Simulation summary

| Crystal | Symmetry | Theory | Result |
|---|---|---|---|
| YScAgAu | F-43m | DFT-r2SCAN | interband ε2 (0.5 eV) 90; interband ε2 (0.75 eV) 36; interband ε2 (1 eV) 14; interband ε2 (1.25 eV) 8.8; interband ε2 (1.5 eV) 8.8; interband ε2 (2 eV) 6.6 |
| LaNiSi | P213 | DFT-r2SCAN | interband ε2 (3 eV) 11; interband ε2 (5 eV) 8.4 |
| ZrGdF7 | P21 | DFT-r2SCAN | hole mass (along b) 22 m_e |
| vacancy-ordered double perovskite cesium hexabromopalladate | - | r2SCAN+rVV10 shifted to the HSE06 gap | refractive index at long wavelengths 2.26; electronic permittivity 5.13; refractive index at 589 nm 3.13; onset of direct absorption at 1 per μm 2.06 eV; theoretical onset above band gap 0.56 eV; onset of direct absorption at 10 per μm 2.22 eV |
| Th6As2P3S | C2/m | r2SCAN+rVV10 | theoretical band gap with spin-orbit coupling 0.00 eV |
| C6H10N8O5 | P-1 | r2SCAN with spin–orbit coupling | valence spin splitting 0.00 meV; valence spin splitting coefficient α 0.00 eV Å; conduction spin splitting 0.00 meV; conduction spin splitting coefficient α 0.00 eV Å |
| GaCuRhCa2 | Imm2 | DFT-r2SCAN | states at the Fermi level per eV per atom of its element (Ca 3d) 0.26; states at the Fermi level per eV per atom of its element (Rh 4d) 0.46; states at the Fermi level per eV per atom of its element (Cu 3d) 0.075; states at the Fermi level per eV per atom of its element (Ga 4s) 0.039; states at the Fermi level per eV per atom of its element (Ga 4p) 0.74 |
| PtIr2Rh | P4mm | DFT-r2SCAN | unscreened plasma energy of free electrons 7.84 eV; least unscreened plasma energy over polarisations 6.90 eV; plasmonic quality −ε1/ε2 at 633 nm 0.89; sunlight absorbed by an opaque piece 18 %; daylight through a 10 nm film 10 %; width of hyperbolic range 0.00 eV |
| Sn2MnBaSe4 | Cmcm | r2SCAN+rVV10 | gap slope with pressure -88.9 meV/GPa; theoretical gap slope with log volume 4.21 eV; theoretical least direct gap slope with log volume 4.21 eV; log moment slope with log volume 0.11; hydrostatic bulk modulus 47.4 GPa |
| MnPO3F·2H2O | P-1 | r2SCAN+U+rVV10 | field gradient Vzz (Mn) 1.46 ×10²¹ V/m²; field gradient's asymmetry (Mn) 0.57; quadrupole coupling size (Mn) 11.7 MHz; highest NQR line (Mn) 3.31 MHz; field gradient Vzz (P) 7.52 ×10²¹ V/m²; field gradient's asymmetry (P) 0.07 |
| Rh3PdSn2 | Pmc21 | DFT-r2SCAN | plasma frequency 2.80 eV; rms Fermi velocity 3.20 ×10⁵ m/s; resistivity times mean free path 22.0 ×10⁻¹⁶ Ω m²; lowest plasma frequency 2.47 eV; highest plasma frequency 3.37 eV; resistivity times mean free path along best axis 15.8 ×10⁻¹⁶ Ω m² |
| Hf2RuPd | Fm-3m | DFT-r2SCAN | mean Bader charge (Hf) 1.57 e; mean Bader charge (Ru) -1.79 e; mean Bader charge (Pd) -1.35 e |